Compound	System	Method	D_calc [g/cm³]	Average nearest-neighbor distance [Å]	Distance from nitrogen to the closest atom in its first coordination shell [Å]	Distance from nitrogen to the furthest atom in its first coordination sphere [Å]	Mean lateral strain ε_lat [%]	measured
willemite-II Si3N4	ε_[001] = +2%, uniaxial	PBE	3.391	1.757	1.756	1.761	-0.684	unstrained Si3N4 (phase not stated): density 3.18 g/cm³ (ceramic, >99% pure)